With rev-vdW-DF2, we obtain for the reaction Ta(HN(CH3)2)(N(CH3)2)N* → Ta(N(CH3)2)N* + HN(CH3)2* on N-terminated ε-TaN(10-11) a breaking Ta-N bond distance at the TS of 3.85 angstrom, an imaginary frequency of the transition state (magnitude, rigid slab) of 77 1/cm, a net QTAIM charge on the adsorbate in the transition state of 0.13 e and an E_ZPE(TS) − E_ZPE(IS) of -0.09 eV.